Computed values

HSE06 on r2SCAN geometries gives an O atom (bonded to 1 Ga and 2 Zn; to 1 In, 1 Ga and 2 Zn without the defect; 3.22 Å from the defect) at interstitial H (charge -1; as a hydroxyl; nearest metals Ga at 2.3 Å, Zn at 2.5 Å, Zn at 2.6 Å, In at 3.0 Å and Zn at 3.1 Å) in InGaZnO4 (amorphous, quench rate = 3 K/ps) (remark: such values missed their lab check; a learned potential made the glass; it may ionize in a larger cell; metals trap two of the electrons, and in HSE06 such forms are almost never as stable as charge +1) a ¹⁷O C_Q of 4.54 MHz.